DFT results

Calculations on Ag2NiRhO4 in P2/m, No. 10 with DFT-r2SCAN yield a nearest neighbours (Ni–O) of 1.98 Å, a nearest neighbours (Rh–O) of 2.01 Å and a nearest neighbours (Ag–O) of 2.07 Å.